Calculated properties

| compound | symmetry | case | functional | remark | result |
|---|---|---|---|---|---|
| (100)-oriented BaCuSn3 surface | I4mm, #107 | 9.8 Å slab | vdW-DF2 | - | vacuum work function 3.90 eV |
| Sn4SiGe5 | Cm | Sb substituting for Sn (site 2 of 4), 1 in 12 | DFT (PBEsol) | - | ΔE_sub 0.55 eV |
| Sr2Hg3Al | P-6m2, #187 | - | DFT (PBEsol) | - | density of states N(E) averaged over approximately EF ± 0.4 eV 0.529 states/eV per atom |
| Ga5Al3AsSb7 | Pmm2, #25 | Sn-for-Al substitution (site 2 of 3), site fraction 1/6 | PET-MAD-S 1.6+D3(BJ) (machine-learned potential) | - | ΔE_sub 0.64 eV |
| Ce2S3 | - | (001) film, about 8 Å thick, with Se for the outermost S | r2SCAN meta-GGA | - | CBM depth below vacuum 3.80 eV |
| (110)-oriented Pt4AuCu surface | P4/mmm, #123 | 7.8 Å slab | r²SCAN+SOC | doubtful: it includes the strain energy of another functional's geometry | γ_surf 1.87 J m-2 |
| (010)-oriented CsHgFCl2 surface | P2_1/m, #11 | 11.2 Å slab | sX-LDA | - | calculated band gap 3.84 eV |
| FePtCu2 | P4mm, #99 | - | EAM (force field) | - | Voigt–Reuss–Hill shear modulus 42.44 GPa; isotropic Young's modulus in the Voigt–Reuss–Hill (VRH) scheme 114.9 GPa; elastic constant C11 197.6 GPa; elastic constant C12 80.90 GPa; elastic constant C13 122.1 GPa; elastic constant C33 137.4 GPa |
| (100)-oriented Pt3Au2Cu4 surface | C2/m, #12 | 8.0 Å slab | r2SCAN meta-GGA | - | average nearest-neighbor distance 2.597 angstrom; separation of the film's two opposite outermost atomic planes 6.622 angstrom; minimum nearest-neighbour distance 2.573 angstrom |
| CuIn2AsS2 | I-4m2, #119 | - | HSE06 hybrid DFT | - | calculated band gap 0.64 eV |
| (100)-oriented Sr2Ca2Bi2S surface | I4/mmm, #139 | 7.8 Å slab | HSE12 | - | calculated band gap 0.00 eV |
| PtCu3 | Fmmm, #69 | - | MACE-MPA-0 (machine-learned potential) | - | Voigt–Reuss–Hill shear modulus 52.63 GPa; isotropic Young's modulus in the Voigt–Reuss–Hill (VRH) scheme 141.9 GPa; elastic constant C11 189.3 GPa; elastic constant C12 137.5 GPa; elastic constant C13 137.7 GPa; elastic constant C33 196.2 GPa |
| Ir6Fe3Ni5 | Amm2, #38 | - | DFT (PBEsol) | - | density of states N(E) averaged over approximately EF ± 0.4 eV 1.152 states/eV per atom; spin polarisation near the Fermi level -1.24 %; Voigt–Reuss–Hill shear modulus 140.7 GPa; isotropic Young's modulus in the Voigt–Reuss–Hill (VRH) scheme 358.5 GPa; maximum site-projected spin moment 2.684 Bohr magnetons; mixing enthalpy with respect to I4/mmm Ir3Ni4 and I4/mmm Ir3Fe4 -41.08 meV atom⁻¹ |
| Ag5Cu3 | I4mm | (100) surface, 7.9 Å film | EAM (force field) | - | γ_surf 1.01 J m-2 |
| In3GaSe3S | R3m | neutral Se vacancy (site 3 of 3), 32-atom cell | HSE06+D3(BJ) | - | calculated widest gap in the density of states around EF 0.965 eV; calculated HOMO-LUMO energy gap ΔEHL 0.965 eV |
| Mg2In3GaO8 | R-3m | neutral Ga vacancy, 56-atom cell | DSH | doubtful | calculated widest gap in the density of states around EF 1.946 eV; calculated HOMO-LUMO energy gap ΔEHL 1.946 eV |